Simulation summary

Yb4Bi2O in I4/mmm by TASK (remark: 4f levels left out) => calculated E_g 1.48 eV
Fe₃AlSiGe in No. 51, 2 + 2 superlattice by HSE06 hybrid DFT => calculated E_g 0.00 eV
K₂Au₄AsP in No. 7, 2 + 2 superlattice by r2SCAN meta-GGA => mean nearest-neighbour (NN) distance of phosphorus for a coordination number of 4 2.332 Å, mean nearest-neighbour (NN) distance of arsenic for a coordination number of 4 2.442 Å
AuCu₂S₂ in No. 139 by MS0 => E_f 0.01 eV/atom
PuRh₃B₂ in No. 191 by DFT-LDA => total magnetic moment per atom 0.88 Bohr magnetons per atom
TaNb2Ge2 in P4/mbm by PET-MAD-S 1.6 (machine-learned potential) => elastic constant C44 98.43 GPa, highest zone-center phonon frequency of the computed cell 268.3 cm^-1, isotropic Poisson ratio (VRH) 0.286, longitudinal wave velocity of the polycrystalline aggregate 5.179 km/s, transverse wave speed c_T in a polycrystalline solid 2.837 km/s, Θ_D (elastic) 369.4 K
HfIr in No. 123 by r2SCAN meta-GGA => mean density of states in a window of roughly ±0.4 eV centred on E_F 0.649 states/eV per atom
orthorhombic VIr by HSE06 hybrid DFT => E_f -0.73 eV/atom
CuPdAu₂Ni₂Sn₄ in No. 156, 2 + 2 superlattice by r2SCAN meta-GGA => average volume per atom 18.0 A^3/atom
Al₆N₃P₂As in No. 6 by WC (remark: doubtful: it includes the strain energy of another functional's geometry) => E_f -0.84 eV/atom
BaSr₂TeSeS in No. 1, 1 + 1 superlattice by HSE06 hybrid DFT => harmonic average of the effective mass of holes over crystal directions 0.499 m_e
Pt₄NiCu₃ in No. 123 by DFT (PBEsol) => bulk modulus B_0 233 GPa
IrRh2Ga3 in P4/mmm by r2SCAN meta-GGA => average volume per atom 13.6 A^3/atom
TaNbPt2Se6Te2 in P3m1, 2 + 2 superlattice by HSE06+D3(BJ) => mean density of states in a window of roughly ±0.4 eV centred on E_F 0.283 states/eV per atom
PdRu in P-3m1, 2 + 2 superlattice by PET-OMAD-S (machine-learned potential) => average volume per atom 13.9 A^3/atom
K₂InCuCl₆ in No. 225 by r2SCAN meta-GGA => E_f -1.56 eV/atom
Sr₂CdNBi in No. 123 by r2SCAN meta-GGA => E_f -0.72 eV/atom
Ir₂In₃ in No. 164 by r2SCAN meta-GGA => E_f -0.23 eV/atom
NbVC₂ in No. 59, 4 + 4 superlattice by HISS => mean density of states in a window of roughly ±0.4 eV centred on E_F 0.358 states/eV per atom
Co₈N in No. 225 by SevenNet-l3i5 (machine-learned potential) => E_f 0.01 eV/atom
BiSbNb₂O₈ in No. 8, 2 + 2 superlattice by M06 => median of the optical transition energies 7.915 eV
TaCo₂ in No. 227 by DFT (PBEsol) => mean density of states in a window of roughly ±0.4 eV centred on E_F 1.395 states/eV per atom, spin polarization near E_F -10.90 %, largest atomic spin magnetic moment 0.319 Bohr magnetons
Na₂ZnFeF₆ in No. 38, 2 + 2 superlattice by DFT (PBEsol) => mean nearest-neighbour (NN) distance of iron for a coordination number of 6 2.075 Å
LaAuCuGaSn in No. 129, 1 + 1 superlattice by DFT (PBEsol) => average volume per atom 20.5 A^3/atom